Calculated properties

With G₀W₀@r2SCAN (with r2SCAN's spin-orbit coupling added), we obtain for RaZrO3 (space group Pm-3m) a calculated spin-orbit-corrected G0W0 minimum direct gap of 5.19 eV and a calculated G0W0+SOC direct–fundamental gap difference of 0.11 eV.
With G₀W₀@r2SCAN (with r2SCAN's spin-orbit coupling added), we obtain for Ca4Ta2O9 (space group P-3c1) a calculated spin-orbit-corrected G0W0 minimum direct gap of 6.99 eV and a calculated G0W0+SOC direct–fundamental gap difference of 0.00 eV.
With G₀W₀@r2SCAN (with r2SCAN's spin-orbit coupling added), we obtain for In2P4SnZn (space group Pmn2_1) a calculated spin-orbit-corrected G0W0 minimum direct gap of 1.56 eV and a calculated G0W0+SOC direct–fundamental gap difference of 0.00 eV.
With G₀W₀@r2SCAN (with r2SCAN's spin-orbit coupling added), we obtain for MgSe2Zn (space group P-4m2) a calculated spin-orbit-corrected G0W0 minimum direct gap of 3.46 eV and a calculated G0W0+SOC direct–fundamental gap difference of 0.00 eV.